| Formula | Symmetry | System | Functional | Remark | Surface energy σ [J m⁻²] |
|---|---|---|---|---|---|
| TiCu2Al | P4mm | (110) surface, 8.3 Å film | r²SCAN | - | 1.72 |
| ordered Ge<sub>0.5</sub>Si<sub>0.5</sub>O<sub>2</sub> (110) surface | C222<sub>1</sub>, no. 20 | 15.0 Å thick | GGA-PBEsol | - | 0.96 |
| B2 TiZn (110) surface | - | 13.1 Å thick | GGA-PBE | doubtful: it includes the strain energy of another functional's geometry | 2.11 |
| Ca2CuO2Cl2 | I4/mmm | (100) surface, 7.7 Å film | GGA-PBE | doubtful: it includes the strain energy of another functional's geometry | 0.70 |
| clausthalite (PbSe) | - | (110)-oriented surface, 6.4 Å thick | r²SCAN | doubtful: it includes the strain energy of another functional's geometry | 0.57 |
| CuRu (10-10) surface | R-3m, no. 166 | 6.0 Å thick | PET-OMAD-S (machine-learned potential) | - | 2.36 |
| In<sub>3</sub>Ni<sub>2</sub> (0001) surface | P-3m1, no. 164 | 16.1 Å thick | GGA-PBE | - | 1.00 |
| Ta2NbGe6 | C222 | (001) surface, 20.4 Å film | PET-OMAD-S (machine-learned potential) | - | 1.75 |